{"formula": "SrCaVO4", "sg": "I4mm", "xc": "MACE-MPA-0 (machine-learned potential)", "remark": "without LO-TO splitting", "top optical phonon [cm⁻¹]": 529}
{"formula": "GaVSn2", "sg": "R3m", "xc": "rev-vdW-DF2", "density of states within about 0.2 eV of the Fermi level [states/eV per atom]": 0.879, "mean Fermi velocity [10⁵ m/s]": 3.590}
{"formula": "Ti3WCo8", "sg": "R3m", "xc": "MS2", "net moment [μB per atom]": 0.69}
{"formula": "YTaBr7Cl", "sg": "P1", "case": "+2.4% biaxial strain in (100), no Poisson relaxation", "xc": "PBE+D3(BJ)", "remark": "doubtful", "mean electron mass [electron masses]": 1.98}
{"formula": "Al2Ge4O11", "sg": "P-1", "xc": "MACE-MPA-0+D3(BJ) (machine-learned potential)", "volume [Å³ per atom]": 14.0}
{"formula": "Sb4S3Te3", "sg": "Immm", "case": "2 GPa", "xc": "PET-OMat-S (machine-learned potential)", "volume [Å³ per atom]": 26.9}
{"formula": "hcp Mg", "sg": "P63/mmc", "case": "1.5 GPa", "xc": "r2SCAN", "remark": "doubtful", "mean Fermi velocity [10⁵ m/s]": 9.191}
{"formula": "Cd2ZnTe3", "sg": "Imm2", "case": "under biaxial strain of -2% in the (010) plane", "xc": "bond-order (force field)", "remark": "without LO-TO splitting", "top optical phonon [cm⁻¹]": 240}
{"formula": "cubic LaAlO3", "sg": "Pm-3m", "case": "-1.5% uniaxial strain along [110]", "xc": "HSE06", "calculated smallest direct gap [eV]": 4.844, "lab value": "unstrained LaAlO3 (perovskite, R-3c): band gap 5.6 eV"}
{"formula": "ZrPtGe2", "sg": "Pmc21", "xc": "PBE", "density of states within about 0.2 eV of the Fermi level [states/eV per atom]": 0.494}
{"formula": "InAl3As2N2", "sg": "C2", "xc": "PET-OMAD-S+D3(BJ) (machine-learned potential)", "energy of formation [eV per atom]": -0.59}
{"formula": "Ga3P2As", "sg": "P3m1", "xc": "r2SCAN0", "calculated smallest direct gap [eV]": 3.083}
{"formula": "ZnSiN2", "sg": "R3m", "xc": "WC+SOC", "calculated band gap [eV]": 0.71}
{"formula": "moissanite-6H (SiC)", "xc": "PBEsol", "lattice constant a [Å]": 3.084, "lattice constant c [Å]": 15.13, "density [g/cm³]": 3.204, "mean distance to the nearest neighbour [Å]": 1.889, "shortest distance from C to its first shell of neighbours [Å]": 1.888, "longest distance from C to its first shell of neighbours [Å]": 1.897, "lab value": "a = 3.081, c = 15.117 Å (6H), density 3.217 g/cm³ (6H, X-ray)"}
{"formula": "Cs2LiBiI6", "sg": "P4/mmm", "xc": "PBEsol", "volume [Å³ per atom]": 44.2}
{"formula": "InCu3O2", "sg": "Pmma", "xc": "PBE", "remark": "doubtful: the average over energy may be far from the value at the Fermi level itself, and can even change the other way", "density of states within about 0.4 eV of the Fermi level [states/eV per atom]": 0.155}